First-principles data

HSE06 gives a vacant O site near the boundary between a nitrided SiO2 film and the polar faces of the 4H polytype of SiC (0.6 Å into the amorphous SiO2 from interface 2, the C face, (000-1), of 4H-SiC against nitrided SiO2, total charge 0, reaction: Si-C + H2O → Si-OH + H-C) (remark: one path at one site in one model; an end point may not be fully relaxed; may include a change elsewhere in the stack; the path dips below its start; not checked against measurements) a forward barrier of 0.65 eV and a reaction energy (final less initial state) of -1.37 eV.